compound, space group, system, method, result
Ruddlesden-Popper Sr₂TiO₄, -, at 8 gigapascals, GLLB-SC, calculated minimum direct band gap 4.281 eV
monoclinic CoNiPbS₄, Cm, -, MACE-MPA-0 (machine-learned potential), atomic volume 19.7 A^3/atom
LaYSe3, P3m1, -, MACE-MPA-0 (machine-learned potential), wavenumber of the lowest-lying optical phonon at the Brillouin zone centre (negative if imaginary) 57.38 cm-1
monoclinic WMo₃S₄Se₄, Cm, -, MACE-MPA-0+D3(BJ) (machine-learned potential), atomic volume 19.0 A^3/atom
cubic Ge₃N₄, I4̄3d, -, PBE0@PBE, calculated minimum direct band gap 4.226 eV
rhombohedral AgCu₂Sn, R3m, at 2 gigapascals, DFT-r2SCAN, a 4.435 Å; c 21.88 Å; density 9.456 g/cm3; nearest-neighbor distance averaged over all atoms 2.614 Å; d_min(Cu–first shell) 2.562 Å; distance from Cu to its farthest first-shell neighbor 3.231 Å
monoclinic KInP₂S₇, C2, "-2.25% biaxial strain in (001), no Poisson relaxation", DFT-PBEsol, nearest-neighbor distance averaged over all atoms 2.195 Å; d_min(K–first shell) 3.301 Å; distance from K to its farthest first-shell neighbor 3.463 Å
monoclinic Pd₃Ga₂Sn₂, Cm, -, SevenNet-l3i5 (machine-learned potential), bulk modulus B0 85 GPa